PBEsol predicts that HfZrS2Se2 (P1) (ordered P1 structure with 50% unlike-atom pairs) has an energy relative to the C2 order with 67% unlike pairs of -0.016 meV/atom.